Simulation summary

We ran PBEsol on the band of the O-H stretch of OH bonded to two Zn (mixed with the O-H stretch of OH bonded to Ga and In; one mode per cell) at the reacting site after the step O-H* + O-SiH3* → (O)2SiH2* + H2 (earlier: SiH3(NiPr2) binds at O-H and loses NiPr2 as HNiPr2) on amorphous InGaZnO$_4$ slab bearing 6.9 OH per square nanometer of surface (supercell cross-section 1.2 nm²) (remark: not checked against measurements; one small patch, and a learned potential made the glass; the product may have lower forms) and found that its IR intensity per cell from the dynamic dipole normal to the surface is 20 km/mol.

We ran optB88-vdW//rev-vdW-DF2 on the reaction Al(N(CH3)2)2* → Al(N(CH3)2)* + N(CH3)2* on Al-terminated D023-ZrAl3(110) (remark: this method puts whole depositions too far uphill) and found that its reaction energy for separately adsorbed reactants and products is 0.06 eV.

We ran optB86b-vdW on r²SCAN geometries on dissolved Li in Nb2N (space group P-31m) (rich limits set by the pure elements or spontaneous vacancies, ignoring other compounds) (remark: not checked against measurements) and found that its activation energy for interstitial diffusion at equilibrium under Nb-rich conditions, referenced to the most stable site is 3.67 eV and its activation energy for interstitial diffusion at equilibrium under N-rich conditions, referenced to the most stable site is 5.24 eV.

We ran binary-encounter-Bethe (BEB) theory on G0W0 levels//ωB97X-D3(BJ) on gaseous IrCp(C2Me2) (name: (2-butyne)(cyclopentadienyl)iridium) (remark: not checked against measurements) and found that its total electron-impact ionization cross section at 8 eV is 0.0753 Å², its total electron-impact ionization cross section at 10 eV is 1.73 Å², its total electron-impact ionization cross section at 12 eV is 3.88 Å², its total electron-impact ionization cross section at 15 eV is 7.47 Å², its total electron-impact ionization cross section at 20 eV is 14.3 Å² and its total electron-impact ionization cross section at 30 eV is 23.4 Å².

When the gas-phase dissociative ionization e⁻ + TiCp(NMe2) → TiCp⁺ + NMe2 + 2 e⁻ is calculated with CCSD(T)//ωB97X-D3(BJ) (remark: not checked against measurements), the thermodynamic threshold (T = 0 K) is 9.42 eV.

When a short-circuited TiN(111)/HfO$_2$(001)/TiN(111) capacitor with a polar Pca2_1 film and Ti-terminated electrodes (8 cation planes thick, rock-salt TiN strained to fit the film, abrupt single-domain model, polarization counted from cubic fluorite, with 1/2 O removed for each outermost cation at its top interface, polarized away from the top interface, planes counted from the interface that the polarization points away from) is calculated with r²SCAN+rVV10 (remark: not checked against measurements), the mean cation Bader charge q$_{Bader}$ in cation plane 1 is 1.86 e, the mean cation Bader charge q$_{Bader}$ in cation plane 2 is 2.65 e, the mean cation Bader charge q$_{Bader}$ in cation plane 3 is 2.66 e, the mean cation Bader charge q$_{Bader}$ in cation plane 4 is 2.66 e, the mean cation Bader charge q$_{Bader}$ in cation plane 5 is 2.66 e and the mean cation Bader charge q$_{Bader}$ in cation plane 6 is 2.65 e.

We ran r²SCAN on the antipolar Pbca phase of Hf$_{0.5}$Zr$_{0.5}$O$_2$ with Ba and W substituted on 6.25% and 6.25% of the cation sites, respectively (fully relaxed Hf$_{14}$Zr$_{14}$Ba$_2$W$_2$O$_{64}$ supercell, one special quasi-random structure) (remark: not checked against measurements) and found that its shortest pseudocubic lattice parameter is 5.083 Å, its intermediate edge length of the pseudocubic cell is 5.135 Å and its longest cell edge in the pseudocubic setting is 5.271 Å.

We ran r²SCAN on the Si dangling bond backed by N_2O, with added Cl, in the interface region of Si$_2$N$_2$O on a Si(001) substrate (in the amorphous Si$_2$N$_2$O, 3.4 Å away from interface 2) (remark: one site in one model; the site was built around H, so may be tight; a lower structure may be missing; not checked against measurements) and found that its defect passivation energy with chemical potentials set by Cl$_2$ molecules (Fermi energy at Si midgap, negative if exothermic) is -0.38 eV and its passivation reaction energy ΔE$_r$ (products minus reactants, HCl source, 1/2 H$_2$ by-product, E$_F$ at mid-gap of Si) is 0.59 eV.

We ran PBEsol on r²SCAN+rVV10 geometries on a rutile cell of 16 TiO$_2$ formula units in which 1 Ga and 1 V occupy Ti sites (lowest in energy of the arrangements tried, relaxed to σ$_{ij}$ = 0, Cm space group, indexed on the ideal rutile cell with a ≤ b) (remark: not checked against measurements) and found that its mean Born effective charge Z*$_{aa}$ of Ga is 3.97 e, its mean Born effective charge Z*$_{bb}$ of Ga is 3.97 e, its avg. Ga Born effective charge (BEC, cc component) is 4.23 e, its mean Born effective charge Z*$_{aa}$ of O is -2.96 e, its mean Born effective charge Z*$_{bb}$ of O is -2.96 e and its avg. O Born effective charge (BEC, cc component) is -3.56 e.

We ran a collision-limit estimate on r²SCAN-D4//PBE0-D3(BJ) on the gas-phase reaction InMeF2 → InMeF + F (remark: not checked against measurements) and found that its log10(k∞,max/s⁻¹) at 200 °C is -33.2, its log10(k∞,max/s⁻¹) at 300 °C is -24.4 and its log10(k∞,max/s⁻¹) at 400 °C is -18.2.

When gaseous Zr(vinyl)(NMe2)3 (name: tris(dimethylamido)(vinyl)zirconium) is calculated with binary-encounter-Bethe (BEB) theory on Hartree-Fock orbitals with an ωB97M-V threshold (remark: not checked against measurements), the total electron-impact ionization cross section at 50 eV is 31.1 Å², the total electron-impact ionization cross section at 70 eV is 32.9 Å², the total electron-impact ionization cross section at 100 eV is 32.1 Å², the total electron-impact ionization cross section at 200 eV is 25.5 Å², the total electron-impact ionization cross section at 500 eV is 15.0 Å² and the total electron-impact ionization cross section at 1000 eV is 9.07 Å².

When W on Ge's site in diamond-cubic Ge (space group Fd-3m) (at the measured lattice, charge -1, spin 1/2, about D2d symmetry, nucleus: Ge with 4 Ge at 2.45 Å, 8.01 Å from the atom with the most spin, mean of 4 alike) is calculated with PBEsol on HSE06 geometries, the spin-up minus spin-down electron count in the atom's Voronoi cell is 0.003 electrons.